Computed values

the product complex for the gas-phase abstraction reaction InCl3 + GeH3 → InCl2 + GeH3Cl (spin multiplicity 2) was studied in ωB97X-D3(BJ), where its In–Cl distance (bond broken in the reaction) equals 2.75 angstrom, its MBO(In–Cl) for the bond broken during the reaction equals 0.29, its r(Ge–Cl) for the bond made in the reaction equals 2.21 angstrom and its Mayer bond order (MBO) of the Ge–Cl bond created during the reaction equals 0.82.
the gas-phase ligand exchange InH2Cl + AlH3 → InH3 + AlH2Cl was studied in ωB97X-D3(BJ), where its internuclear separation of the reacting In–Cl bond in the first reactant equals 2.33 angstrom, its Mayer bond index for the In-Cl bond that reacts in the first reactant equals 0.96, its Hirshfeld charge of In in the first reactant equals 0.55 e, its Al–H bond length (reacting bond, second reactant) equals 1.59 angstrom, its Al-H Mayer BO (reacting bond, reactant 2) equals 0.95 and its Hirshfeld charge of the aluminum atom in the second reactant equals 0.49 e.
the pre-reactive complex for the protonolysis reaction InClI2 + HI → InI3 + HCl in the gas phase (total electron spin 0) was studied in ωB97X-D3(BJ), where its In–Cl distance (bond broken in the reaction) equals 2.32 angstrom, its MBO(In–Cl) for the bond broken during the reaction equals 0.98, its H–I distance (bond broken in the reaction) equals 1.61 angstrom, its MBO(H–I) for the bond broken during the reaction equals 0.96, its r(In–I) for the bond made in the reaction equals 2.97 angstrom and its Mayer bond order (MBO) of the In–I bond created during the reaction equals 0.36.